Simulation summary

At the rev-vdW-DF2 level, ZrBr/D0_23-ZrAl₃(110) (Al-terminated) (remark: this method missed its lab check) shows a formation energy w.r.t. Zr(s) + HBr(g) + H₂(g) of -2.11 eV. At the r²SCAN on HSE06 geometries level, a nearest-neighbor V_{C}–P_{Si} pair in 3C-SiC (3C polytype, charge 0, spin 1/2, about Cs symmetry, nucleus: C with 4 Si at 1.88 to 1.89 Å, 1.89 Å from the atom with the most spin, mean of 2 alike) (remark: in a test radical the isotropic part was over 25% off the all-electron value) shows an A_iso(¹³C) of 8.40 MHz and an axial component b of the carbon-13 hyperfine tensor (A∥ = a + 2b) of 2.60 MHz. At the r²SCAN ΔSCF on r²SCAN+rVV10 geometries level, an N atom (in H3N2; bonded to 2 H and N, and to Ga of the surface; donating an H bond to N) of the adsorbed product of the step N2H4 → NHNH2* + H* (N2H4 dissociates at a bond to H) on bare GaN(10-10) (coverage 1.01 per nm²) (remark: its lab check passed, but had no case like this; the product may have lower forms) shows a N 1s binding energy (referenced to the vacuum level of the adsorbate-free surface, calibrated to one measured line) of 405.69 eV, a nitrogen 1s core-electron binding energy shift (ΔCEBE) from the same level in the substrate of 3.90 eV, an initial-state component of the N 1s binding energy shift with respect to the substrate line of 2.42 eV and a N 1s core-level shift from the substrate line (final-state part only) of 1.48 eV. At the r²SCAN+rVV10 level, the band of the Si-O stretch of O bonded to Ru and Si (one mode per cell) at the reacting site before the step O-H* + O-Ru(C5H5)* → (O)2Ru* + CpH (earlier: RuCp2 binds at O-H and loses Cp as CpH) on a-SiO₂ terminated by OH at an areal density of 4.1 nm⁻² (computational cell 1.5 nm² in area) (remark: such values missed their lab check in r2SCAN+rVV10; one small patch, and a learned potential made the glass) shows a harmonic vibrational frequency of 1082 cm-1 and a harmonic vibrational frequency upon H-to-D isotopic substitution of 1068 cm-1. According to HSE06, N on O's site next to S on O's site in monoclinic HfO2 (P21/c) (charge 0, spin 1/2, on the O site with 4 Hf at a mean 2.20 Å and the O site with 3 Hf at a mean 2.08 Å, about C1 symmetry, nucleus: Hf with 6 O at 2.04 to 2.27 Å and 1 S at 2.43 Å, 4.15 Å from the atom with the most spin) (remark: this charge is never the stable one) has a local spin population from Voronoi analysis of 0.011 electrons, a p contribution to the site's PAW-sphere spin magnetisation of 0.001 electrons and a d-orbital spin population in the atom's PAW sphere of 0.005 electrons. At the r²SCAN+rVV10 level, the reaction Si-C + H2S → Si-SH + H-C of one molecule with one Si-C bond in amorphous Si₄₀O₄₀N₁₈C₁₀H₁₄ cell representing SiOCN with 11 at.% H (typical bond, 1.88 Å, Si bonded to 2 O, 1 N, 1 C, leaving C to 4 Si at 105°, 111° and 122° from the bond) (remark: not checked against measurements; the glass is a bond-switching model) shows an initial-state energy (molecule next to the bond) referenced to the free gas and the bare glass of -0.43 eV. At the r²SCAN+rVV10 level, polar o-ZrO₂ with 6.25% of the cations replaced by Er and 1.56% of the O sites left vacant as compensation ((111) layer under equibiaxial strain of -2%, one Zr₃₀Er₂O₆₃ special quasi-random cell, domain-wall-free switching with interchange of spacer and polar sublayers) (remark: 4f levels left out) shows a V_TS per cation of 33.66 Å3 and a calculated bandgap energy (at the transition state) of 3.98 eV. At the r2SCAN level, an H atom (neighbours In at 1.80 Å (which has 4 O), In at 2.12 Å (5 O); nearest O at 2.48 and 2.56 Å) at an O vacancy holding one H (charge +1; as H on metal; the missing O was bonded to 3 In and 1 Zn; nearest metals In at 2.3 Å, In at 2.4 Å, In at 2.4 Å, Zn at 2.7 Å and In at 2.9 Å) in a-In-Zn-O (cation ratio In:Zn = 2:1) (remark: such values missed their lab check, which had only other elements; a learned potential made the glass; the structure isn't a minimum in HSE06; includes a lasting rearrangement of the glass) shows a ²H quadrupole coupling constant C_Q of 0.044 MHz and a η_Q of 0.60.